First-principles data

At the optB88-vdW//rev-vdW-DF2 level, Me-amd adsorbed on Ru(10-11) (Me-amd: N,N'-dimethylacetamidinate) (remark: the same calculation in rev-vdW-DF2 missed its lab check) shows a formation energy relative to CH4(g), NH3(g) and H2(g) of 1.98 eV.